Computed values

Calculations on Nb₄AlC₃ (space group P6₃/mmc, hexagonal) with r2SCAN yield a mean atomic volume of 13 Å³/atom.